AuInTe2 [Pccm] by HSE -> calculated layer band gap 2.38 eV
LiAl(NH2)4 [P21/c] by HSE -> calculated layer band gap 4.78 eV
calcium bismuth oxide CaBi2O4 [R-3m] by HSE -> calculated layer band gap 3.91 eV
YPTeSe3 [P-1] by r2SCAN+rVV10 -> calculated layer band gap 1.14 eV, calculated layer band gap with spin-orbit coupling 1.10 eV